Simulation summary

When Cd$_{2}$Ca$_{3}$As$_{4}$ [#12] is calculated with DFT-HSE06, the electronic density of states near the Fermi level (within about 0.2 eV) is 0.035 states/eV per atom.

We ran MS-PBEl on AlBiPAs [#160] and found that its electronic density of states near the Fermi level (within about 0.2 eV) is 0.309 states/eV per atom.